DFT results

monoclinic ZrO2 (space group P21/c), Re_Zr defect / DFT-HSE06 / emission FWHM at 300 K for hole capture in charge state 0 0.74 eV
clean (110) facet of W, reaction Mo(NtBu)2(NMe2)2 → Mo(NtBu)(NMe2)2* + NtBu* (Mo(NtBu)2(NMe2)2 = bis(tert-butylimido)bis(dimethylamido)molybdenum) at a full inhibitor layer of 3-hexyne (bound by hexyne → C6H9* + ½ H2; 3.4 per nm²), 1.48 nm² supercell / r2SCAN+rVV10 (remark: not checked against measurements; from a constrained structure, not a true saddle; its electronic state is in doubt) / saddle-point energy relative to the isolated reactants 6.89 eV / ΔE‡ (from the adsorbed state) 7.75 eV / change in transition-state energy on inhibition, inhibited minus uninhibited, most favourable site on each surface 12.07 eV
c-Si, (V_Si–In_Si) defect complex, global-minimum configuration found for each charge state / DD-r2SCAN / Ω_rel at q = 0 -11.7 Å^3 / (dE_f/dε_∥)_min over orientations, (001) biaxial strain, tension positive, q = 0 83 meV/% / max. slope of formation energy vs. (001) biaxial tensile strain across orientational variants of the defect, charge 0 109 meV/% / lowest slope of formation energy vs. tensile strain among defect orientations, uniaxial stress along [110], charge 0 -27 meV/% / strain derivative of the defect formation energy for uniaxial stress along [110] (tensile strain positive), charge state 0, maximum over defect orientations 104 meV/%
MgO (space group Fm-3m), C_O defect, neutral defect with 2 unpaired electrons / DFT-HSE06 / C-Mg bond length (6 nearest Mg atoms) 2.17 Å / spring constant along the C–Mg axis for each of the 6 nearest Mg atoms 4.2 eV/Å²
TiN (100), bare, reaction RuCp2 → C10H9Ru* + H* (by C-H scission, with the H going to the surface's N; RuCp2 = bis(cyclopentadienyl)ruthenium) at a full inhibitor layer of acetic acid (bound by AcOH → C2H3O2* + ½ H2; 5.6 per nm²), 10 Pa gas pressure, 1.78 nm² cell / transition-state theory on r2SCAN+rVV10 (remark: not checked against measurements; a higher saddle may lie on the way; a product has no bond to the surface, and might desorb; with estimated vibrations) / log10 of the reverse rate constant in s⁻¹ at 250 °C 6.4
low quartz (SiO2), (Na_i–B_Si) defect complex, charge +1, C1 symmetry, local vibrational mode: the 4th highest of 4, in a phonon gap / DFT-r2SCAN (remark: may lie within the host's longitudinal optical band) / modal KE fraction (nearby Si, maximum of 3 values) 0.20 / proportion of the vibrational mode's kinetic energy localised on the boron of the defect 0.17 / mode kinetic energy fraction on O at 1.36 Å from the defect's B 0.16 / fraction of the mode's kinetic energy on a nearby Si atom (2nd largest contribution among 3 such atoms) 0.11 / mode kinetic energy fraction on O at 1.35 Å from the defect's B 0.07 / mode kinetic energy fraction on O at 1.39 Å from the defect's B 0.07
non-crystalline In–Ga–Zn oxide with [In]:[Ga]:[Zn] = 4:2:3, O atom (bonded to 2 In and 1 Zn at 1.80 to 2.14 Å), no defects, quench #1 / r2SCAN with semicore states (remark: such values missed their lab check; a learned potential made the glass) / C_Q(¹⁷O) 5.70 MHz
HfO2 + 3.12 at.% Sr (cation basis), orthorhombic Pbca, antipolar, with 1.56% of O sites empty to balance the dopant charge, lattice-matched to the polar phase's (001) plane under +3% biaxial strain, own minimum-energy orientation, cation disorder from a single Hf31SrO63 SQS / DFT-PBEsol (remark: not checked against measurements) / shortest cell edge in the pseudocubic setting 4.888 Å / intermediate axis length of the pseudocubic unit cell 5.174 Å / longest edge of the pseudocubic cell 5.397 Å